Computed values

Q: What does PBEsol give for trigonal Ga2AlAs2Sb (P3m1)?
A: The bulk modulus B0 is 63 GPa.

Q: What does PBEsol give for cubic HgSe (F-43m) (on the lattice of HgS)?
A: The bulk modulus B0 is 94 GPa.
Measurements on unstrained HgSe (zincblende, F-43m) find a bulk modulus of 50 GPa.